Calculated properties

Rh3Zn2Al (Cmmm)
functional: r²SCAN+SOC
DOS within ~0.4 eV of E_F: 0.380 states/eV per atom